Simulation summary

Crystal & Symmetry & System & Functional & Remark & Result & measured \\
\hline
cubic perovskite lead titanate & - & - & DFT-PBE & - & lowest Γ-point phonon frequency excluding acoustic modes (imaginary reported as negative) -183.6 cm^-1; ⟨ε$_{∞}$⟩ 8.545 & PbTiO3 (P4mm): electronic permittivity 7 (300 K) \\
rutile titanium dioxide & P4$_{2}$/mnm & +0.5% biaxial strain in the (001) plane & MACE-MPA-0 (machine-learned potential) & - & lowest Γ-point phonon frequency excluding acoustic modes (imaginary reported as negative) -116.0 cm^-1 & - \\
CdI2-type tin diselenide & - & +3% uniaxial strain along [1-100] & PBE+D3 & - & lowest Γ-point phonon frequency excluding acoustic modes (imaginary reported as negative) 117.4 cm^-1 & - \\
Cd$_{4}$SeTe$_{3}$ & P3m1 & +2% biaxial strain in the (0001) plane & MACE-MPA-0 (machine-learned potential) & - & lowest Γ-point phonon frequency excluding acoustic modes (imaginary reported as negative) 24.20 cm^-1 & - \\
BaPbNb2O6 & P4/mmm & - & MACE-MPA-0 (machine-learned potential) & - & lowest Γ-point phonon frequency excluding acoustic modes (imaginary reported as negative) 11.59 cm^-1 & - \\
MoSiAs & P4/nmm & - & AM05 & - & lowest Γ-point phonon frequency excluding acoustic modes (imaginary reported as negative) 130.2 cm^-1 & - \\
L10 PtPd & P4/mmm & - & DFT-PBEsol & - & lowest Γ-point phonon frequency excluding acoustic modes (imaginary reported as negative) 150.3 cm^-1 & - \\
Y6ScGaN8 & C2/m & - & PET-OMat-S (machine-learned potential) & - & lowest Γ-point phonon frequency excluding acoustic modes (imaginary reported as negative) -67.67 cm^-1 & - \\
ScGaAl$_{4}$N$_{6}$ & Cm & - & PET-OMAD-S+D3(BJ) (machine-learned potential) & - & lowest Γ-point phonon frequency excluding acoustic modes (imaginary reported as negative) 148.5 cm^-1 & - \\
GaAlNP & P3m1 & +1.6% biaxial strain in the (0001) plane, other dimensions held & SevenNet-l3i5 (machine-learned potential) & - & lowest Γ-point phonon frequency excluding acoustic modes (imaginary reported as negative) 58.35 cm^-1 & - \\
Ni$_{2}$AgSn & Fm-3m & - & PET-OMat-S (machine-learned potential) & - & lowest Γ-point phonon frequency excluding acoustic modes (imaginary reported as negative) 138.9 cm^-1 & - \\
Pb2ZrTiO6 & Cm & - & MACE-MPA-0+D3(BJ) (machine-learned potential) & - & lowest Γ-point phonon frequency excluding acoustic modes (imaginary reported as negative) 26.40 cm^-1 & - \\
R8 silicon & R-3 & +2% biaxial strain in the (0001) plane & DFT-PBEsol & - & lowest Γ-point phonon frequency excluding acoustic modes (imaginary reported as negative) 126.9 cm^-1 & - \\
YSc$_{2}$N$_{3}$ & Immm & at 4 GPa & DFT-PBE & - & lowest Γ-point phonon frequency excluding acoustic modes (imaginary reported as negative) 159.8 cm^-1 & - \\
RhCo$_{3}$Ni$_{4}$Al$_{8}$ & P4/mmm & - & DFT (LDA) & - & lowest Γ-point phonon frequency excluding acoustic modes (imaginary reported as negative) 63.83 cm^-1 & - \\
TaAsCl & - & 2D sheet, +3.2% uniaxial strain along a shortest lattice vector & DFT (r2SCAN) & doubtful: the cells may differ in a second way, such as a distortion that only some of them made, so their differences needn't come from the stated change & lowest Γ-point phonon frequency excluding acoustic modes (imaginary reported as negative) 77.29 cm^-1 & - \\
TiCoAl$_{2}$ & Fm-3m & - & DFT (r2SCAN) & - & lowest Γ-point phonon frequency excluding acoustic modes (imaginary reported as negative) 163.6 cm^-1 & - \\
InS (indium monosulfide) & P-6m2 & - & DFT (LDA) & - & lowest Γ-point phonon frequency excluding acoustic modes (imaginary reported as negative) 23.79 cm^-1 & - \\
MoW$_{2}$Se$_{9}$ & Cmmm & - & PET-OMAD-S (machine-learned potential) & - & lowest Γ-point phonon frequency excluding acoustic modes (imaginary reported as negative) -103.5 cm^-1 & - \\
NbWS3Se & P3m1 & - & GFN1-xTB (tight binding) & - & lowest Γ-point phonon frequency excluding acoustic modes (imaginary reported as negative) 12.32 cm^-1 & - \\
InSc4N5 & R-3m & - & DFT-PBE & - & lowest Γ-point phonon frequency excluding acoustic modes (imaginary reported as negative) 94.70 cm^-1; ⟨ε$_{∞}$⟩ 10.26; direction-averaged n(0) 3.202 & - \\
γ-InSe & R3m & at 4.5 GPa & vdW-DF2 & - & lowest Γ-point phonon frequency excluding acoustic modes (imaginary reported as negative) 38.83 cm^-1 & - \\
cadmium chromium sulfide thiospinel & - & - & DFT (r2SCAN) & - & lowest Γ-point phonon frequency excluding acoustic modes (imaginary reported as negative) 96.74 cm^-1 & - \\
GeSiO$_{4}$ & P2$_{1}$ & -1.5% biaxial strain in the (001) plane & DFT (r2SCAN) & - & lowest Γ-point phonon frequency excluding acoustic modes (imaginary reported as negative) 75.38 cm^-1 & - \\
InAlO$_{3}$ & P6$_{3}$/mmc & +1% biaxial strain in the (0001) plane & DFT-PBEsol & - & lowest Γ-point phonon frequency excluding acoustic modes (imaginary reported as negative) 91.98 cm^-1; ⟨ε$_{∞}$⟩ 3.982; direction-averaged n(0) 1.996; signed birefringence (n$_{ε}$ − n$_{ω}$) -0.053 & - \\
CsRbCl$_{2}$ & P4/mmm & +1% biaxial strain in the (001) plane & DFT-PBE & - & lowest Γ-point phonon frequency excluding acoustic modes (imaginary reported as negative) 30.32 cm^-1; ⟨ε$_{∞}$⟩ 2.647 & - \\
TlBiS2 & R-3m & - & DFT (LDA) & - & lowest Γ-point phonon frequency excluding acoustic modes (imaginary reported as negative) 52.30 cm^-1 & - \\
MnFeCo$_{6}$ & P4/mmm & - & SevenNet-l3i5 (machine-learned potential) & - & lowest Γ-point phonon frequency excluding acoustic modes (imaginary reported as negative) 88.34 cm^-1 & - \\
FePtPd$_{2}$ & Fm-3m & - & MACE-MPA-0 (machine-learned potential) & - & lowest Γ-point phonon frequency excluding acoustic modes (imaginary reported as negative) 114.4 cm^-1 & - \\
Ga$_{4}$Te$_{2}$SeS & P3m1 & - & PET-OMat-S+D3(BJ) (machine-learned potential) & - & lowest Γ-point phonon frequency excluding acoustic modes (imaginary reported as negative) 19.25 cm^-1 & - \\
Sc$_{2}$InAlN$_{4}$ & C2/m & +2.4% uniaxial strain along [100] & DFT-PBEsol & - & lowest Γ-point phonon frequency excluding acoustic modes (imaginary reported as negative) 140.2 cm^-1 & - \\
WMoTe$_{4}$ & P-6m2 & - & PET-OMat-S+D3(BJ) (machine-learned potential) & - & lowest Γ-point phonon frequency excluding acoustic modes (imaginary reported as negative) 27.28 cm^-1 & - \\